Simulation summary

baddeleyite (zirconium(IV) oxide), Mg incorporated on the Zr sublattice complexed with Ta incorporated on the Zr sublattice, charge -2, spin 1/2, about C1 symmetry, nucleus: Zr with 7 O at 1.98 to 2.37 Å, 3.87 Å from the atom with the most spin by PBEsol on HSE06 geometries (remark: hardly checked against measurements for such a metal; the isotropic part lacks core polarization) => axial hyperfine parameter b of ⁹¹Zr (defined by A∥ = a + 2b) 1.94 MHz
amorphous InGaZnO_x (In/Ga/Zn molar ratio 1/3/2), Zn atom (bonded to 4 O at 1.97 to 2.19 Å), quenched structure 8, no defects by LAK on r2SCAN geometries (remark: such values missed their lab check; a learned potential made the glass) => ⁶⁷Zn C_Q 25.2 MHz
fluorine-terminated germanium (110) with one Ge-F bond per top-layer atom, etch step (*Ge)GeF3 + HF(g) → *GeH + GeF4(g) (HF breaking the last Ge-Ge back bond; once the site has reacted with 2 F2), computational cell spanning 1.36 nm² in the surface plane by RPBE//r2SCAN+rVV10 (remark: not checked against measurements) => adsorption energy ΔE_ads of the unreacted species (more negative = more strongly bound) 0.02 eV
the reaction SiH4* → SiH3* + H* on Mo(321) precovered with 10.8 F per nm², 1.11 nm² cell by optB88-vdW//rev-vdW-DF2 (remark: the same calculation in rev-vdW-DF2 missed its lab check on clean surfaces' barriers; the saddle has no imaginary mode on a rigid slab; the layer rearranges into a higher form than its reference, and a lower one may exist; the clean surface's value is doubtful) => change in apparent activation energy relative to the clean surface, both measured from the gas phase 1.58 eV
Si-doped t-Hf₀.₂₅Zr₀.₇₅O₂ (P42/nmc, 6.25% Si on cation sites), stress-free, Zr₂₃Hf₇Si₂O₆₄ SQS supercell, one configuration by r2SCAN+rVV10 (remark: the tetragonal cell is distorted, and is tetragonal only on average) => theoretical density 6.900 g/cm^3, effective polar-mode frequency 208 cm⁻¹
antipolar orthorhombic (Pbca) Hf0.5Zr0.5O2 with Sn on 6.25% of the cation sites, clamped to the polar phase's (111) plane at -2% biaxial strain, in its own lowest orientation, one quasi-random Hf15Zr15Sn2O64 cell by GGA-PBEsol (remark: not checked against measurements) => energy relative to the polar orthorhombic Pca2_1 film -21.2 meV per formula unit
dried a-SiO₂ slab with a free OH coverage of 1.4 nm⁻² and strained Si exposed at the surface, Hf atom (bonded to 2 H and 12 C) of intact adsorbed HfCp2Me2, surface coverage 0.69 nm⁻² by HSE06 ΔSCF on r2SCAN+rVV10 geometries (remark: not checked against measurements; one small patch, and a learned potential made the glass; the surface is metastable, as it has a lower form; partly dissociated, with a bond stretched by over 18%; at best metastable, as a reacted form is lower; less sure for a transition metal in a compound) => core-level Hf 4f7/2 binding-energy shift (relative to Hf bonded to 12 C in gaseous HfCp2Me2) 1.97 eV
2H-MoSe₂ (space group P63/mmc) with Br replacing 2.08% of the Se atoms (6.7×10²⁰ cm⁻³), layered bulk, neutral dopants in a periodic supercell, undoped r2SCAN+rVV10 lattice parameters, without SOC by r2SCAN on r2SCAN+rVV10 geometries (remark: not checked against measurements) => conduction valley energy at k = K + 0.25(H − K) relative to the CBM in the undoped host 0.179 eV, change in the conduction valley energy at 0.25 of the K→H path relative to the band edge due to doping 0.069 eV, K valley depth below the valence band maximum (undoped host) 0.323 eV, doping-induced change in the K valence valley depth beneath the valence band top -0.008 eV
2H-WSe2 (space group P63/mmc), O on Se's site next to a vacancy of W, 2H polytype, at the measured lattice, charge -1, Cs symmetry, local vibrational mode: the 2nd highest of 4, an asymmetric W-O-W stretch by GGA-PBEsol (remark: the ground state's spin is unsure) => harmonic vibrational wavenumber 469 cm⁻¹
organosilicate glass (SiCOH) with CH2 as a quarter of its bridges (modelled as Si32C16O48H32), reaction Si-C + CH3OH → Si-OCH3 + H-C of one molecule with one Si-C bond, at one 1.85 Å bond picked as typical, with the attacked Si bonded to 2 O and 2 C, and the leaving C to 2 H and 2 Si at angles of 109°, 109° and 110° to the bond by PBE0-D3(BJ) on r2SCAN+rVV10 geometries (remark: not checked against measurements; the glass is a bond-switching model) => initial-state energy (molecule next to the bond) referenced to the free gas and the bare glass -0.11 eV
amorphous InGaZnO_x (In/Ga/Zn molar ratio 4/1/1), O atom (bonded to 3 In and 1 Zn; 2.77 Å from the defect) at an O vacancy holding two H (charge +2; as one H on metal and a hydroxyl; the missing O was bonded to 3 In and 1 Zn; nearest metals In at 2.1 Å, In at 2.3 Å, Zn at 2.3 Å, In at 2.6 Å and Ga at 3.3 Å) by r²SCAN (remark: not checked against measurements; a learned potential made the glass; without the cell's charged background, about 0.2 eV higher per unit of positive charge; with the core hole its sign may differ) => initial-state oxygen 1s core-electron binding energy minus its mean value in the film without defects 0.53 eV, change in the atom's initial-state O 1s binding energy on introducing the defect 0.19 eV
H2 adsorbed on Al/Ir-terminated IrAl(110) precovered with 8.8 Cl per nm², 1.02 nm² cell by optB88-vdW//rev-vdW-DF2 (remark: the same calculation in rev-vdW-DF2 missed its lab check on clean surfaces; it may split as it lands) => change in adsorption energy relative to the clean surface (positive = weaker binding) -0.01 eV